DFT results

According to DFT (r2SCAN), spinel CdIn2Se4 (Fd-3m) has a ΔHf of -0.72 eV/atom.
According to r²SCAN+rVV10, orthorhombic Zn₃AsTe₂ (Imm2) has a ΔHf of -0.32 eV/atom.
According to DFT (r2SCAN), the (100) face of α-HfW₂O₈ has a valence band maximum below the vacuum level of 8.56 eV.
At the r²SCAN+rVV10 level, Ni6GaTe8Br3 (P-3m1) shows a ΔHf of -0.31 eV/atom.